DFT results

Formula, Symmetry, Case, Functional, Reaction energy for replacement of a hole by a proton [eV]
Y₂MoO₆, C2/c, hydrogen at an interstitial site, "derived from the study of a defect (r²SCAN, against HSE06's band edges), and from the study of self-trapping (r²SCAN, with the carrier's self-interaction removed)", -1.07
Y₃InO₆, R3̄, hydrogen at an interstitial site, "derived from the study of a defect (r²SCAN, against HSE06's band edges), and from the study of self-trapping (r²SCAN, with the carrier's self-interaction removed)", -1.31
BaCa₆O(PO₄)₄, R3̄m, -, "derived from the study of a defect (r²SCAN, against HSE06's band edges), and from the study of self-trapping (r²SCAN, with the carrier's self-interaction removed)", -0.93
monoclinic Dy2O3, C2/m, interstitial H, "derived from the study of a defect (r²SCAN, against HSE06's band edges), and from the study of self-trapping (r²SCAN, with the carrier's self-interaction removed)", -1.06